First-principles data

At the B2GP-PLYP-D3(BJ)//ωB97X-D3(BJ) level, the gas-phase dissociative ionization e⁻ + HfF4(NHMe2) → HfF4⁺ + HNMe2 + 2 e⁻ (remark: not checked against measurements) shows a thermochemical threshold energy at 0 K of 15.53 eV.

According to HSE06 on r2SCAN+rVV10 geometries, Sc-doped monoclinic HfO<sub>2</sub> (P21/c) with 6.25% of cation sites doped, charge-compensating O vacancies on 1.56% of O sites and uncompensated O vacancies on a further 1.56% (relaxed lattice parameters and positions (zero stress), one Hf<sub>30</sub>Sc<sub>2</sub>O<sub>62</sub> SQS, no configurational averaging) (remark: not checked against measurements) has a highest filled level relative to the polar Pca21 phase's (aligned at the anions) of -0.20 eV and a lowest empty level relative to the polar Pca21 phase's (aligned at the anions) of -0.02 eV.

According to DFT-r2SCAN, antipolar orthorhombic (Pbca) ZrO2 with La on 12.5% of the cation sites, Ti on 6.25% of the cation sites and compensating vacancies on 3.12% of the O sites (stress-free, one quasi-random Zr26La4Ti2O62 cell) (remark: not checked against measurements) has a shortest edge of the pseudocubic cell of 5.108 Å, a middle edge of the pseudocubic cell of 5.183 Å and a longest edge of the pseudocubic cell of 5.307 Å.

According to DFT-r2SCAN, L12 Al<sub>3</sub>Zr (space group Pm-3m) (remark: not checked against measurements) has a share of the projected density of states at the Fermi level (Zr s orbitals) of 3 %, a share of the projected density of states at the Fermi level (Zr p orbitals) of 1 %, a share of the projected density of states at the Fermi level (Zr d orbitals) of 48 %, a share of the projected density of states at the Fermi level (Al s orbitals) of 10 %, a share of the projected density of states at the Fermi level (Al p orbitals) of 33 % and a share of the projected density of states at the Fermi level (Al d orbitals) of 5 %.

At the r2SCAN-D4//ωB97X-D3(BJ) level, the gas-phase dissociative ionization e⁻ + GeCl2(NMe3) → GeCl(NMe3)⁺ + Cl + 2 e⁻ (remark: not checked against measurements) shows a thermochemical threshold energy at 0 K of 10.23 eV.

According to DFT-HSE06, a vacant N site near the interface of Si<sub>3</sub>N<sub>4</sub> on both polar faces of Al<sub>0.25</sub>Ga<sub>0.75</sub>N (1.2 Å into the amorphous Si3N4 from interface 1, the metal face, (0001), of Al0.25Ga0.75N against Si3N4, at a site bonded to 1 Ga + 2 Si) (remark: one site in one model; a metastable level; the glass itself may hold the carrier; this method missed its lab check) has a transition level above valence band of Al0.25Ga0.75N (+2/+1) of 0.72 eV, a transition level below conduction band of Al0.25Ga0.75N (+2/+1) of 3.00 eV, a transition level above valence band of amorphous Si3N4 (+2/+1) of 0.03 eV and a transition level below conduction band of amorphous Si3N4 (+2/+1) of 4.41 eV.

According to ωB97M-V/SMD//B3LYP-D4 with 12 explicit outer waters plus a DLPNO-CCSD(T) correction found without them, the aqueous-phase ligand exchange between [TaO(OH)<sub>3</sub>(H<sub>2</sub>O)<sub>2</sub>] and C<sub>4</sub>H<sub>6</sub>O<sub>4</sub> yielding [TaO(C<sub>4</sub>H<sub>5</sub>O<sub>4</sub>)(OH)<sub>2</sub>(H<sub>2</sub>O)<sub>2</sub>] + H<sub>2</sub>O (ligand, in any protonation state: succinate) (remark: not checked against measurements, and ωB97M-V/SMD's mean absolute error on binding constants is 1.8 log units) has a log10 of the equilibrium constant at 25 °C of 1.1.

At the DFT-r2SCAN level, a free-standing 1.12 nm thick (110) film of Mo (space group Im-3m) (5 atomic layers, with 7.1 N atoms/nm² adsorbed in an ordered layer on the top face) shows a relaxed interlayer spacing (layers 1 and 2 from the top) of 2.228 Å, a relaxed interlayer spacing (layers 2 and 3 from the top) of 2.242 Å and a relaxed interlayer spacing (layers 3 and 4 from the top) of 2.242 Å.

According to rev-vdW-DF2, amidine formation on Cu(111) via Me-amd(ad) + H<sub>2</sub>O(ad) → HMe-amd(ad) + OH(ad) (HMe-amd: N,N'-dimethylacetamidine, Me-amd: N,N'-dimethylacetamidinate) (remark: this method missed its lab check) has an activation barrier from the separately adsorbed reactants of 0.11 eV.

According to DFT-r2SCAN, an O vacancy (charge +1; the missing O was bonded to 1 Ga and 2 Zn; nearest metals Ga at 1.8 Å, Zn at 1.9 Å, Zn at 2.6 Å, Zn at 2.8 Å and Zn at 2.9 Å) in amorphous gallium zinc oxide with an atomic Ga:Zn ratio of 1:5 (remark: not checked against measurements; a learned potential made the glass; this form is never the stable one in HSE06) has a standard deviation of the whole ESR pattern from In, Ga and H hyperfine splittings of 67.8 mT, a standard deviation of the whole ESR pattern from In, Ga and H hyperfine splittings (without the nucleus that adds most) of 0.9 mT and a participation ratio of the spin (as a share of a cell of about 150 atoms) of 0.047.

According to rev-vdW-DF2 + harmonic transition-state theory, N migration (inward) at tetragonal MoSi<sub>2</sub>(112) (Si termination) (adsorbed nitrogen at 4.8 atoms per nm² (4 per cell), only the most loosely bound atom leaving the adlayer, from its most favorable surface site to its most favorable site at most 2.15 Å below the surface) (remark: not checked against measurements) has a log10 of the rate constant in s⁻¹ (200 °C) of -8.3, a log10 of the rate constant in s⁻¹ (300 °C) of -4.6 and a log10 of the rate constant in s⁻¹ (400 °C) of -1.9.

According to ωB97X-D3(BJ), the reactant complex of the gas-phase ligand exchange Ni(CH2CHCH2)Cp + AlH3 → NiH(CH2CHCH2) + AlH2Cp (singlet) has a Ni-C distance (bond that the reaction breaks) of 2.09 Å, a Ni-C Mayer bond order (bond that the reaction breaks) of 1.84, a Al-H distance (bond that the reaction breaks) of 1.60 Å, a Al-H Mayer bond order (bond that the reaction breaks) of 0.93, a Ni-H distance (bond that the reaction forms) of 3.19 Å and a Ni-H Mayer bond order (bond that the reaction forms) of 0.00.

According to r2SCAN+rVV10, wurtzite GaN co-doped with Zn (25% of cation sites) and Zr (25% of cation sites) (0 GPa, one Ga<sub>24</sub>Zn<sub>12</sub>Zr<sub>12</sub>N<sub>48</sub> quasirandom supercell, lowest of the unconstrained ferroelectric switching paths found, 48 formula units) has a volume per cation site (at the transition state) of 25.22 Å³, a c/a ratio (at the transition state) of 1.578 and a theoretical band gap (at the transition state) of 1.69 eV.

At the PBE0-D3(BJ)//ωB97X-D3(BJ) level, the gas-phase dissociation TMCTS → C3H13O4Si4 (SMILES C[SiH]1O[SiH]O[SiH](C)O[SiH](C)O1) + CH3 (parent molecule: 2,4,6,8-tetramethylcyclotetrasiloxane) (remark: not checked against measurements) shows a bond dissociation energy at 0 K of 3.91 eV.

At the DFT-HSE06 level, Au3Cd (space group Pm-3m) (r2SCAN structure) shows a product ρλ of resistivity and mean free path (constant mean free path) of 8.88 ×10⁻¹⁶ Ω m².

At the r2SCAN+rVV10 level, Cu_3 cluster on Si(111):H with each top-layer Si atom bonded to one H (most stable structure located, not reacted with the substrate) (remark: this method missed its lab check; an atom lies within the surface; includes the cost of raising sunken adatoms to the surface; rests on an intact structure that is metastable against reacting with the surface) shows a binding energy per atom against isolated adatoms (positive if bound) of 0.14 eV and an energy to detach one atom as an isolated adatom of 0.66 eV.